Calculated properties

Formula; System; Theory; Remark; Result
gas-phase reaction [SrH2]2 → 2 SrH2; -; ωB97M(2)//PBE0-D3(BJ); not checked against measurements; dissociation enthalpy at 298 K 241.1 kJ/mol
gas-phase reaction [Al(iPr)3]2 → 2 Al(iPr)3; -; ωB97M-V//PBE0-D3(BJ); -; "dissociation enthalpy at 298 K 94.5 kJ/mol; Gibbs energy of reaction at 298 K and 1 bar 13 kJ/mol; Gibbs energy of reaction at 500 K and 1 bar -38 kJ/mol; Gibbs energy of reaction at 700 K and 1 bar -86 kJ/mol"
gas-phase reaction [Pb(OH)2]2 → 2 Pb(OH)2; -; ωB97M-V//PBE0-D3(BJ); not checked against measurements; "dissociation enthalpy at 298 K 168.7 kJ/mol; Gibbs energy of reaction at 298 K and 1 bar 115 kJ/mol; Gibbs energy of reaction at 500 K and 1 bar 77 kJ/mol; Gibbs energy of reaction at 700 K and 1 bar 40 kJ/mol"
gas-phase reaction Sc2Cp4Cl2 → 2 ScCp2Cl; -; RPBE//PBE0-D3(BJ); not checked against measurements; dissociation enthalpy at 298 K 59.8 kJ/mol
gas-phase reaction [Sc(NHMe)3]2 → 2 Sc(NHMe)3; -; PBE0-D3(BJ); not checked against measurements; "dissociation enthalpy at 298 K 248.2 kJ/mol; reaction entropy at 298 K and 1 bar 195 J/(mol K)"
gas-phase reaction [Zr(NEtMe)4]2 → 2 Zr(NEtMe)4; -; ωB97M(2)//PBE0-D3(BJ); not checked against measurements; dissociation enthalpy at 298 K 70.3 kJ/mol
the gas-phase reaction [Au(Me-amd)]2 → 2 Au(Me-amd); Me-amd: N,N'-dimethylacetamidinato; PBE0-D3(BJ); not checked against measurements; "dissociation enthalpy at 298 K 468.2 kJ/mol; reaction entropy at 298 K and 1 bar 225 J/(mol K)"
the gas-phase reaction [Bi(OtBu)3]2 → 2 Bi(OtBu)3; -; ωB97M-V//PBE0-D3(BJ); not checked against measurements; "dissociation enthalpy at 298 K 73.5 kJ/mol; Gibbs energy of reaction at 298 K and 1 bar 5 kJ/mol; Gibbs energy of reaction at 500 K and 1 bar -45 kJ/mol; Gibbs energy of reaction at 700 K and 1 bar -93 kJ/mol"
gas-phase reaction [Cd(OMe)2]2 → 2 Cd(OMe)2; -; ωB97M(2)//PBE0-D3(BJ); not checked against measurements; dissociation enthalpy at 298 K 154.2 kJ/mol
gas-phase reaction Al2(CH3)4Cl2 → 2 Al(CH3)2Cl; -; r2SCAN+rVV10//PBE0-D3(BJ); not checked against measurements; dissociation enthalpy at 298 K 133.4 kJ/mol
the gas-phase reaction [V(OH)4]2 → 2 V(OH)4; -; PBE0-D3(BJ); "not checked against measurements; a ground state's spin is unsure"; "dissociation enthalpy at 298 K 85.8 kJ/mol; reaction entropy at 298 K and 1 bar 204 J/(mol K)"
gas-phase reaction Hf2Cl8 → 2 HfCl4; -; rev-vdW-DF2//PBE0-D3(BJ); not checked against measurements; dissociation enthalpy at 298 K 20.8 kJ/mol